Zn₂Y₈S (C2/m) / r²SCAN / plasma frequency ωp 1.74 eV / Fermi-surface rms average of vF 2.56 ×10⁵ m/s / resistivity–mean free path product (ρλ) 46.6 ×10⁻¹⁶ Ω m² / smallest intraband plasma frequency 0.65 eV / maximum plasma frequency 2.77 eV / best-axis ρλ 20.3 ×10⁻¹⁶ Ω m²
AuPd₃P₈ (R-3) / r²SCAN / interband imaginary permittivity ε″ at 0.5 eV 5.9 / interband imaginary permittivity ε″ at 0.75 eV 6.8 / interband imaginary permittivity ε″ at 1 eV 11 / interband imaginary permittivity ε″ at 1.25 eV 24 / interband imaginary permittivity ε″ at 1.5 eV 27 / interband imaginary permittivity ε″ at 2 eV 23
YLuO₃ (Pnma) / r²SCAN / avg. Bader charge (Lu) 2.16 e / avg. Bader charge (Y) 2.21 e / avg. Bader charge (O) -1.46 e
Pd5Se4 (P21/c) / r²SCAN / average QTAIM atomic volume of Pd 17.1 Å^3 / average QTAIM atomic volume of Se 20.9 Å^3
AlZn₂AuY (Imm2) / r²SCAN / lightness (L*) 77 / a* 3 / CIELAB yellow-blue coordinate b* 4 / CIELAB chroma 5
Zr4CoPt (I422) / r²SCAN / elastic constant C11 171 GPa / elastic constant C12 147 GPa / elastic constant C13 83.0 GPa / elastic constant C33 164 GPa / elastic constant C44 27.4 GPa / elastic constant C66 12.5 GPa
MnK₂Sb₂Se₆ (C2/m) / r2SCAN+rVV10 / μ_Mn 3.80 Bohr magnetons
Li3Pd4Sb (I4/mmm) / r²SCAN / average imaginary part of the interband relative permittivity (800–2500 nm) 28
Y2B3C (Pmm2) / r²SCAN / worst-axis resistivity scaling figure of merit ρ0 × λ 18.3 ×10⁻¹⁶ Ω m²
Ni₄Mg₉Y₁₁ (Cmmm) / r²SCAN / closest Y–Ni contact distance 2.75 Å / closest Mg–Ni contact distance 3.05 Å / closest Y–Mg contact distance 3.17 Å
Mg₂BaAs₂ (I4/mmm) / r2SCAN+rVV10 / Ba-site Vzz 0.97 ×10²¹ V/m² / Ba-site field-gradient asymmetry parameter 0.00 / Ba quadrupolar coupling constant CQ (absolute value) 5.53 MHz / frequency of the uppermost Ba NQR line 2.77 MHz / Mg-site Vzz 0.39 ×10²¹ V/m² / Mg-site field-gradient asymmetry parameter 0.00
SrScGe (P4/nmm) / r²SCAN / worst-axis resistivity scaling figure of merit ρ0 × λ 574 ×10⁻¹⁶ Ω m² / current spin polarization 96 %
Ag₄Mg₄Ba (I4/m) / r²SCAN / optical absorption per unit volume of a small spherical particle in water between 400 and 700 nm 28 μm²/μm³ / optical absorption per unit volume of a small spherical particle in water between 700 and 1350 nm 3.8 μm²/μm³
MoNbTa (Fmm2) / r²SCAN / Nb quadrupolar coupling constant CQ (absolute value) 10.6 MHz / frequency of the uppermost Nb NQR line 1.70 MHz / Mo-site Vzz -3.41 ×10²¹ V/m² / Mo-site field-gradient asymmetry parameter 0.31 / Mo quadrupolar coupling constant CQ (absolute value) 1.81 MHz / frequency of the uppermost Mo NQR line 0.534 MHz
Sn₅In₂Ca₄ (P2/m) / r²SCAN / Re εr at 633 nm wavelength -13 / imaginary dielectric function ε2(633 nm) 19
NiLaSb (P-6m2) / r²SCAN / g(EF) 0.55 per eV per atom
Zn₂Ca₃Si₄ (C2/m) / r²SCAN / avg. Bader charge (Ca) 1.39 e / avg. Bader charge (Zn) -0.33 e / avg. Bader charge (Si) -0.88 e
Mg₃Ca₂Sr₂ (Cmmm) / r²SCAN / average QTAIM atomic volume of Sr 25.2 Å^3 / average QTAIM atomic volume of Ca 27.5 Å^3 / average QTAIM atomic volume of Mg 50.9 Å^3
AlRhCoMn (F-43m) / r²SCAN / wavelength of the reflectance dip 410 nm / R at the reflectance dip 47 %
PdNaH₃ (Pm-3m) / r²SCAN / closest Pd–H contact distance 1.79 Å / closest Na–H contact distance 2.53 Å
ZnPdMg (Imma) / r²SCAN / elastic constant C44 56.4 GPa / elastic constant C55 50.4 GPa / elastic constant C66 31.5 GPa
Ni2RhInB (P4/mmm) / r²SCAN / atomic volume 12 A^3/atom
TmPm₂Cs₃Te₆ (C2/m) / r2SCAN+rVV10 / E_form -1.7 eV atom⁻¹
Al₄Ga₃AgSr₂ (P-4m2) / r²SCAN / optical absorption per unit volume of a small spherical particle in water between 400 and 700 nm 10 μm²/μm³ / optical absorption per unit volume of a small spherical particle in water between 700 and 1350 nm 5.8 μm²/μm³
MgCl₂·10H₂O (C2/m) / r2SCAN+rVV10 / energy separation between the two highest valence bands 0.02 eV
NbNiS2 (P21/c) / r2SCAN+rVV10 / average QTAIM atomic volume of Ni 11.2 Å^3 / average QTAIM atomic volume of Nb 12.8 Å^3 / average QTAIM atomic volume of S 22.7 Å^3
PtLa₄PSe₂ (P2/m) / r2SCAN+rVV10 / g(EF) 0.72 per eV per atom
Hf₂YP₃ (P-3m1) / r²SCAN / Y-site Vzz 0.67 ×10²¹ V/m² / Y-site field-gradient asymmetry parameter 0.00 / Hf-site Vzz -1.99 ×10²¹ V/m² / Hf-site field-gradient asymmetry parameter 0.00 / Hf quadrupolar coupling constant CQ (absolute value) 162 MHz / frequency of the uppermost Hf NQR line 34.7 MHz
C₁₂H₁₄O₁₀ (P-1) / r2SCAN+rVV10 / electron DOS effective mass 4.6 m0 / 300 K effective density of conduction-band states NC 2.5e+20 cm⁻³ / gap to the next-higher conduction band 0.00 eV / valence-band hole effective mass 31 m0 / m*_DOS,h 9.2 m0 / effective density of states in the valence band at 300 K 7.1e+20 cm⁻³
Sn₂Hf₆Si (P-62m) / r²SCAN / g(EF) 0.33 per eV per atom
Pb₂Au₂Rb (C2/m) / r²SCAN / Rb 4p electron count per atom (filled states) 6.0 / normalized first moment of the occupied Rb 4p projected density of states about EF -12.29 eV / Au 5d electron count per atom (filled states) 9.7 / normalized first moment of the occupied Au 5d projected density of states about EF -4.51 eV / Pb 6s electron count per atom (filled states) 1.8 / normalized first moment of the occupied Pb 6s projected density of states about EF -8.47 eV
Pd₃SrO₄ (Pm-3n) / r²SCAN / interband imaginary permittivity ε″ at 3 eV 8.0 / interband imaginary permittivity ε″ at 5 eV 5.3